First-principles data

Calculations on VNbO4 in Imm2 with GGA-PBEsol yield a density of states within about 0.4 eV of the Fermi energy of 0.308 states/eV per atom, a near-EF spin polarization of 63.94 % and a maximum local spin moment of 1.149 μ_B.